Within RPBE//rev-vdW-DF2, the reaction WO2Cl2* → WO2Cl* + Cl* on Si-terminated tetragonal WSi2(112) (remark: it probably has a faster way to split) is found to have an activation barrier from the adsorbed reactant of 0.47 eV and an energy of the transition state relative to the gas-phase reactant of -0.98 eV.

A Ga atom (neighbours O at 1.83, 1.85, 1.85 and 1.92 Å; nearest metal Zn at 3.05 Å; 3.78 Å from the defect) at an O vacancy (charge +2; the missing O was bonded to 2 In, 1 Ga and 1 Zn; nearest metals Ga at 2.1 Å, In at 2.4 Å, Zn at 2.6 Å, In at 2.8 Å and Zn at 3.2 Å) in amorphous InGaZnO4 was studied in HSE06 on r²SCAN geometries (remark: such values missed their lab check; a learned potential made the glass; includes a lasting rearrangement of the glass), where its quadrupole coupling C_Q of ⁷¹Ga equals 13.3 MHz and its field-gradient asymmetry η equals 0.45.

Within CCSD(T)//ωB97X-D3(BJ), dissociative electron attachment to gas-phase Pt(CO)2(PH3) producing Pt(CO)2⁻ and PH3 (remark: not checked against measurements) is found to have a thermochemical threshold energy at 0 K of -0.04 eV.

the surface reaction AlH(CH3)2Cl* + RuCl3* ⟶ Al(CH3)2Cl* + RuHCl3* on the Al-terminated RuAl(100) slab was studied in harmonic transition-state theory on rev-vdW-DF2 (remark: this method missed its lab check on barriers; a bond is so stretched that an adsorbate may be little more than its pieces; the barrier may be far too high, as the path may not begin at the reactant's lowest pose), where its log10 of the forward rate constant in s⁻¹ (200 °C, per site at unit coverages) equals 3.1, its log10 of the forward rate constant in s⁻¹ (300 °C, per site at unit coverages) equals 4.5 and its log10 of the forward rate constant in s⁻¹ (400 °C, per site at unit coverages) equals 5.6.

Within RPBE on rescaled r²SCAN geometries, the V_C–Cl complex in CTa (Fm-3m) (Cl adjacent to 6 Ta and 12 C) (remark: not checked against measurements; the small cell strains the interstitial, raising its energy) is found to have a binding energy of interstitial Cl to the vacancy (positive if they attract, without zero-point energy) of 5.19 eV and a binding energy of interstitial Cl to the vacancy (positive if they attract, with zero-point energy from r2SCAN) of 5.19 eV.

C6* (chain) → CCCC* + C2* on Mo(110) (chain-C6: a chain of bare carbon atoms) was studied in optB88-vdW//rev-vdW-DF2 (remark: not checked against measurements), where its reaction energy (each species adsorbed separately) equals -0.94 eV.

Within rev-vdW-DF2//r²SCAN+rVV10, trichloro(cyclopentadienyl)hafnium adsorbed on a full inhibitor layer of acetylacetone (enol) (bound by Hacac + NH2* → C5H7O2* + NH3; 3.4 per nm²), less one molecule per cell, on amorphous Si3N4, surface groups: 4.3 NH2/nm² + 4.3 NH/nm² (1.16 nm² of surface per supercell) (remark: not checked against measurements; one patch of a glass that a learned potential made; the slab has a lower form) is found to have a molecular adsorption energy (negative if bound) of -0.92 eV.

Rh on the Ga site in wurtzite GaN (P63mc) (net charge +2 per defect, number density 1 x 10^20/cm^3, scattering by free charge carriers excluded) was studied in HSE06 (partly with r²SCAN force constants) + T-matrix and Boltzmann transport (remark: the same calculation in r2SCAN missed its lab check on dopants that give free carriers; the defect's scattering is probably a little low; from a small supercell, whose images affect the defect strongly), where its mean phonon-defect scattering rate (1 THz) equals 0.030 ns⁻¹, its mean phonon-defect scattering rate (1.5 THz) equals 0.18 ns⁻¹, its mean phonon-defect scattering rate (2 THz) equals 0.74 ns⁻¹, its mean phonon-defect scattering rate (3 THz) equals 13 ns⁻¹, its mean phonon-defect scattering rate (4 THz) equals 88 ns⁻¹ and its mean phonon-defect scattering rate (6 THz) equals 55 ns⁻¹.

the dissociative attachment process e + AlCl3(CO) → Cl⁻ + AlCl2(CO) in the gas phase was studied in r²SCAN-D4//ωB97X-D3(BJ) (remark: not checked against measurements), where its thermochemical threshold energy at 0 K equals 1.24 eV.

decomposition of adsorbed CHNH2 to adsorbed NH2 and adsorbed CH on the Pt(111) surface was studied in optB88-vdW//rev-vdW-DF2 (remark: the same calculation in rev-vdW-DF2 missed its lab check), where its activation barrier from the adsorbed reactant equals 1.23 eV.

the gas-phase dissociation Ta(allyl)Cl4⁻ → TaCl4⁻ + allyl was studied in ωB97M-V//ωB97X-D3(BJ) (remark: not checked against measurements; a ground state's spin is unsure), where its dissociation energy at 0 K equals 2.50 eV.

Within DFT-r2SCAN, Si on Y's site in cubic Y2O3 (Ia-3) (charge -1, on the Y site with 6 O at 2.25 to 2.33 Å) (remark: such values missed their lab check) is found to have an initial-state O 1s binding-energy shift from the perfect crystal (one atom 1.6 Å from the defect's centre) of 0.50 eV, an initial-state O 1s binding-energy shift from the perfect crystal (mean over 2 atoms 1.7 Å from the defect's centre) of 0.56 eV, an initial-state O 1s binding-energy shift from the perfect crystal (mean over 2 atoms 3.1 Å from the defect's centre) of -0.84 eV, an initial-state O 1s binding-energy shift from the perfect crystal (one atom 3.3 Å from the defect's centre) of -1.07 eV, an initial-state O 1s binding-energy shift from the perfect crystal (one atom 3.8 Å from the defect's centre) of -0.21 eV and an initial-state O 1s binding-energy shift from the perfect crystal (one atom 4.0 Å from the defect's centre) of -0.26 eV.

the dissociation of adsorbed NH3 into adsorbed NH2 and H on Ru(0001) with 1.3 preadsorbed Cp ligands per nm² (slab area 1.59 × 10⁻¹⁴ cm² per cell) was studied in harmonic transition-state theory on r²SCAN+rVV10//rev-vdW-DF2 (remark: the same calculation in rev-vdW-DF2 missed its lab check on clean surfaces' barriers), where its log10 of the forward rate constant in s⁻¹ (200 °C) equals 2.0, its log10 of the forward rate constant in s⁻¹ (300 °C) equals 3.9, its log10 of the forward rate constant in s⁻¹ (400 °C) equals 5.2 and its log10 of the backward rate constant in s⁻¹ (300 °C, per site at unit coverages) equals 0.5.

A top Al atom (originally bonded to 3 O) carrying 2 dmae (the surface has 2 H on its O atoms; dmae = 2-dimethylaminoethoxide) on bare (0001) face of alpha-phase Al2O3 (periodic surface cell, 1.37 nm² in area) was studied in r²SCAN+rVV10 (remark: crowded by its periodic images), where its Bader charge of the Al atom equals 2.58 e, its total Bader charge of the ligands equals -1.71 e, its outward displacement of the Al atom equals 1.06 Å, its length of the Al atom's shortest bond to the surface equals 1.81 Å and its number of the Al atom's remaining bonds to the surface equals 3.

the gas-phase reaction SiCl3OCH(CH3)2 → CH3CHCH2 + SiCl3OH was studied in r²SCAN-D4//PBE0-D3(BJ) (remark: the same calculation in ωB97M-V missed its lab check on main-group barriers), where its activation enthalpy at 298 K (one step) equals 201.1 kJ/mol.

Within r²SCAN+rVV10, P42/nmc tetragonal ZrO2 containing 12.5% titanium on the metal sites (epitaxial constraint: polar phase (111), biaxial strain -2%, orientation of lowest energy for this phase, 1 SQS, Zr28Ti4O64) (remark: this method missed its lab check; the tetragonal cell is distorted, and is tetragonal only on average) is found to have a mean static permittivity (at fixed strain) of 44.4, a static permittivity normal to the film (at fixed strain, with its fourfold axis at about 55° to the film's normal) of 49.7, a lowest principal static permittivity (at fixed strain) of 19.9, a middle principal static permittivity (at fixed strain) of 48.9 and a highest principal static permittivity (at fixed strain) of 64.5.

The vacancy–Ga complex (V_Zn–Ga_Zn) in wurtzite OZn (charge +1, spin 1, about Cs symmetry, nucleus: O with 4 Zn at 1.95 to 1.99 Å, 3.02 Å from the atom with the most spin, mean of 2 alike) was studied in DFT-HSE06, where its net p spin on the atom (in its PAW sphere) equals 0.031 electrons.

Within RPBE-D3//r²SCAN+rVV10, EtSH adsorbed on hydroxylated β-Ga2O3(010), with 5.8 terminal OH and 5.8 bridging OH per nm² (not dissociated, surface concentration 0.73E14 cm-2) (remark: not checked against measurements) is found to have an adsorption energy (negative if bound) of -0.78 eV.

Within DFT-HSE06, the tetragonal (P42/nmc) phase of ZrO2 doped with Ca on 9.38% of cation sites, with 4.69% of the O sites vacant for charge compensation (cell and ions relaxed to zero stress, single Zr29Ca3O61 SQS cell) (remark: not checked against measurements; the tetragonal cell is distorted, and is tetragonal only on average) is found to have a mean optical permittivity of 4.54.

An O atom (bonded to 3 In and 1 Ga; 2.68 Å from the defect) at interstitial H (charge +1; as a hydroxyl; nearest metals In at 2.5 Å, In at 2.6 Å, In at 2.7 Å, In at 2.9 Å and In at 3.1 Å) in amorphous In-Ga-Zn-O (In:Ga:Zn = 10:1:1) was studied in DFT-r2SCAN (remark: not checked against measurements; a learned potential made the glass; includes a lasting rearrangement of the glass; without the cell's charged background, about 0.2 eV higher per unit of positive charge; with the core hole its sign may differ), where its initial-state O 1s binding-energy shift (relative to its element's mean in the defect-free film) equals -0.08 eV and its initial-state O 1s binding-energy shift (relative to the same atom without the defect) equals 0.03 eV.

A C atom (in C3H9Si; bonded to 3 H and Si; one of 3 alike) of the adsorbed product of the step O-H* + SiMe3(NMe2) → O-SiMe3* + HNMe2 on (0001)-oriented crystalline SiO2 (α-quartz) with 9.7 geminal surface hydroxyls per nm² (surface coverage 0.70 nm⁻²) was studied in HSE06 ΔSCF on r²SCAN+rVV10 geometries (remark: not checked against measurements; the product may have lower forms), where its core-level C 1s binding-energy shift (relative to C bonded to 3 H and Si in gaseous SiMe3(NMe2)) equals -0.06 eV.

Within PBEsol + Boltzmann transport with a constant mean free path, In2NSr4 (I41/amd) (r2SCAN-relaxed structure) (remark: the same calculation in r2SCAN missed its lab check; so anisotropic that a polycrystal's value can lie far from the mean) is found to have an ordinary weak-field Hall coefficient at 295 K (negative if electron-like) (field along a) of 21.5 ×10⁻¹⁰ m³/C, an ordinary weak-field Hall coefficient at 295 K (negative if electron-like) (field along c) of 7.83 ×10⁻¹⁰ m³/C and an ordinary weak-field Hall coefficient at 295 K (negative if electron-like) (averaged over directions) of 17.0 ×10⁻¹⁰ m³/C.

Within ωB97M-V/C-PCM//B3LYP-D4, the aqueous cleavage of the Ge-Cl bond of Ge(OH)3-Cl by H2O2 (keeping its O-O bond) (associative attack at 1 molar etchant, with 3 more water molecules included explicitly) (remark: this method missed its lab check) is found to have a Gibbs energy barrier at 25 °C (largest rise from the reactants or any minimum reached first) of 46.6 kJ/mol and a log10 of the Eyring rate per bond in s⁻¹ (25 °C, 1 mol/L of etchant) of 4.6.

Within RPBE//r²SCAN+rVV10, AlN(0001) after 1.0 HF per nm² adsorb on a surface having three Al–NH2 and one Al–NH3 per four top-layer Al atoms (periodic surface cell, 1.00 nm² in area) (remark: the polar slab has an unscreened field) is found to have a shift of the vacuum level from the unmodified surface (against the potential deep in the slab) of 0.03 eV.